* CdSc2Te4 (I-4), -4.5% uniaxial strain along [001], other dimensions held: PBE (remark: doubtful) reciprocal of the direction-averaged inverse hole effective mass 1.790 m0
* CsCu$_3$S$_2$ (P-3m1), [1-100] axis strained uniaxially by -1.5%: r2SCAN+D3(BJ) reciprocal of the direction-averaged inverse hole effective mass 0.726 m0
* CaCrO4 (I41/amd), +0.75% biaxial strain in the (001) plane: mBJ (remark: doubtful) reciprocal of the direction-averaged inverse hole effective mass 6.293 m0
* α-CsFO$_2$S (Pnma), -3% (001) biaxial strain, out-of-plane dimension fixed: PBEsol reciprocal of the direction-averaged inverse hole effective mass 6.367 m0, energy relative to the unstrained structure 4.382 meV/atom, mean in-plane stress σ$_∥$ (positive = tensile) -0.979 GPa
* B$_2$InN$_3$ (P6$_3$/mcm): r2SCAN+rVV10 reciprocal of the direction-averaged inverse hole effective mass 1.089 m0
* WMo3SSe7, sheet, -2% biaxial strain in its plane: PBE reciprocal of the direction-averaged inverse hole effective mass 0.631 m0, energy relative to the unstrained structure 11.78 meV/atom, average in-plane stress (tensile positive) -3.019 N/m
* BiNaO$_2$ (C2/m): LDA reciprocal of the direction-averaged inverse hole effective mass 3.603 m0, ΔE (vs. P4mm phase) -41.70 meV/atom
* CdNaP (P6$_3$mc): PBEsol (remark: doubtful: the gap is so narrow that the bands may be inverted) reciprocal of the direction-averaged inverse hole effective mass 0.123 m0
* ordered PbSn$_{0.5}$Ge$_{0.5}$F$_4$ (P4mm): vdW-DF reciprocal of the direction-averaged inverse hole effective mass 3.711 m0
* ordered Bi$_2$S$_{1.5}$Te$_{1.5}$, nanosheet, ε$_{yy}$ = +3%, other strain components zero, y in-plane and ⊥ shortest lattice vector: LDA reciprocal of the direction-averaged inverse hole effective mass 0.566 m0
* AlAs, +1.5% strain along [111], no Poisson relaxation: PBEsol reciprocal of the direction-averaged inverse hole effective mass 0.226 m0, energy relative to the unstrained structure 2.164 meV/atom, tension-positive uniaxial stress 2.061 GPa
* Na4Br3Cl (Pm-3m), +2% biaxial strain in the (001) plane, other dimensions held: PBEsol reciprocal of the direction-averaged inverse hole effective mass 1.047 m0, energy relative to the unstrained structure 2.187 meV/atom, mean in-plane stress σ$_∥$ (positive = tensile) 1.017 GPa
* S$_6$SeZn$_7$ (Imm2), (001) in-plane biaxial strain of -1.5%: PBEsol reciprocal of the direction-averaged inverse hole effective mass 0.394 m0, energy relative to the unstrained structure 2.762 meV/atom, mean in-plane stress σ$_∥$ (positive = tensile) -1.430 GPa
* ordered Ge$_{0.5}$Sn$_{0.5}$S (P4mm): mBJ reciprocal of the direction-averaged inverse hole effective mass 0.527 m0
* MgZn4O5 (I-4m2), +3% biaxial strain in the (110) plane, other dimensions held: WC reciprocal of the direction-averaged inverse hole effective mass 0.550 m0
* CuGaSiO4 (I212121), at 3 GPa: r2SCAN (remark: doubtful) reciprocal of the direction-averaged inverse hole effective mass 7.989 m0